ZnMgGe2O6 in R3, no. 146, -1.2% [11-20] uniaxial strain; GGA-PBEsol; hole effective mass mh* harmonically averaged over directions 2.203 m_0; E(ε) − E(0) 1.312 meV/atom; longitudinal stress in uniaxial tension (+) or compression (−) -3.295 GPa
Cd2BaP2 in P-3m1, no. 164, biaxially strained by +1.6% in the (0001) plane, cell otherwise fixed; GGA-PBEsol; hole effective mass mh* harmonically averaged over directions 0.121 m_0
Sb2SSeI2, nanosheet, both in-plane lattice constants changed by +1.5%; r2SCAN+D3(BJ) (remark: doubtful); hole effective mass mh* harmonically averaged over directions 2.968 m_0
PdBr2 in C2/c, no. 15, +2.4% [001]/[010] shear strain; PBE+D3(BJ); hole effective mass mh* harmonically averaged over directions 1.626 m_0; E(ε) − E(0) 0.210 meV/atom; τ 0.106 GPa
SnSi4Ge5 in Cm, no. 8; GGA-PBE; hole effective mass mh* harmonically averaged over directions 0.093 m_0
B6N5As in R32, no. 155; rev-vdW-DF2; hole effective mass mh* harmonically averaged over directions 0.436 m_0
Al6P5As in P3m1, no. 156, pressure: 3 GPa; GGA-PBE; hole effective mass mh* harmonically averaged over directions 0.398 m_0
W3MoS8 in Imm2, no. 44; LDA; hole effective mass mh* harmonically averaged over directions 0.619 m_0